| Crystal | Space group | Case | Functional | Remark | Result |
|---|---|---|---|---|---|
| Al2GaNP2 | No. 44 | pressurized to 4.5 GPa | r2SCAN meta-GGA | - | cell parameter a 3.588 angstrom; unit cell dimension b 10.81 angstrom; cell length c 4.989 angstrom; density ρ 3.424 g cm⁻³; average nearest-neighbour interatomic distance 2.047 angstrom; shortest center-to-vertex distance in the Al coordination polyhedron 1.867 angstrom |
| Ga2PtRh3 | No. 10 | (001) biaxial strain, ε = +3% | DFT (PBEsol) | - | calculated band gap E_g 0.00 eV |
| Ti2Ge5C7 | R3m | +1.2% biaxial strain in the (0001) plane | HSE06 hybrid DFT | - | calculated band gap E_g 1.58 eV |
| Co2PtPdSi2 | P4mm | +2.25% uniaxial strain along [110], other dimensions held | HSE06 hybrid DFT | - | DOS within ~0.2 eV of E_F 0.356 states/eV per atom; E_strain 6.614 meV atom⁻¹; σ_uniaxial (tensile > 0) 7.387 GPa |
| CrIr3 | Pm-3m | - | r²SCAN+SOC | - | net spin moment 0.36 Bohr magnetons per atom |
| AuBa2CuP2 | No. 187 | - | HSE06 hybrid DFT | - | softest optical mode frequency at q = 0 (negative if unstable) 67.37 1/cm |
| ScHfZr2 | Cmmm | - | r2SCAN meta-GGA | - | volume per atom 23.2 Å3/atom |
| BaOSb2Sr3 | No. 107 | - | DFT (PBEsol) | doubtful | relative permittivity ε_r (electronic contribution, averaged over directions) 9.072; n_∞ (orientational average) 3.012 |
| NiV | No. 129 | - | HSE03 | - | DOS within ~0.4 eV of E_F 0.659 states/eV per atom; highest zone-center phonon frequency of the computed cell 331.0 1/cm |
| Au2CaGeTi | No. 119 | - | DFT (PBEsol) | - | softest optical mode frequency at q = 0 (negative if unstable) 62.65 1/cm |
| MnO6SnSr2 | No. 87 | under biaxial strain of +2.4% in the (001) plane, other dimensions fixed | HSE06 hybrid DFT | - | average nearest-neighbour interatomic distance 2.080 angstrom; shortest center-to-vertex distance in the O coordination polyhedron 1.904 angstrom; maximum first-shell bond length around oxygen 2.079 angstrom |
| Mn7Pd | No. 225 | (001) biaxial strain, ε = -3% | DFT (PBEsol) | doubtful: the cells may be in different spin or electronic states, so their differences needn't come from the stated change | net spin moment 0.19 Bohr magnetons per atom |
| Hg4STeSe2 | Cm | - | DFT-LDA | doubtful: it includes the strain energy of another functional's geometry | E_f -0.15 eV/atom |
| AgC2Pd | No. 194 | - | MACE-MPA-0 (machine-learned potential) | doubtful: it relaxed to a cell whose proportions differ from the given one's by over 8% | elastic stiffness constant C44 16.70 GPa; ν (Hill average) 0.414; longitudinal sound velocity v_l (polycrystalline) 4.031 km/s; transverse acoustic velocity v_T in polycrystalline form 1.542 km/s; Θ_D (elastic) 217.8 K |
| Gd3ScO | Pm-3m | at 6 GPa | r2SCAN meta-GGA | not the ground state | net spin moment 4.55 Bohr magnetons per atom |
| Br6InRbZn | No. 149 | - | HSE06 hybrid DFT | without LO-TO splitting | maximum zone-center phonon frequency (no LO-TO splitting) 194 1/cm |
| Hf2S2Se3Te3Zr2 | No. 6 | - | r²SCAN+D3(BJ) | - | DOS within ~0.4 eV of E_F 0.148 states/eV per atom; highest zone-center phonon frequency of the computed cell 307.2 1/cm |
| L12 TiPt3 | Pm-3m | at 8 GPa | HSE06 hybrid DFT | - | calculated band gap E_g 0.00 eV |
| N3Nb2Ti2 | No. 12 | - | DFT (PBEsol) | - | Θ_D (elastic) 653.5 K |
| Sn2V2Y | No. 139 | - | OFR2 | - | E_f -0.20 eV/atom |
| Cl4SSe3Y4 | No. 42 | - | HSE06+D3 | - | calculated band gap E_g 3.42 eV |
| Au3Bi2Sn | No. 139 | - | DFT-LDA | - | DOS within ~0.2 eV of E_F 0.454 states/eV per atom |
| Be4SeTe3 | No. 38 | under biaxial strain of +3% in the (010) plane, other dimensions fixed | GFN1-xTB (tight binding) | without LO-TO splitting | maximum zone-center phonon frequency (no LO-TO splitting) 654 1/cm |
| Sb2Te5 | Fdd2 | - | r2SCAN meta-GGA | without LO-TO splitting | maximum zone-center phonon frequency (no LO-TO splitting) 194 1/cm |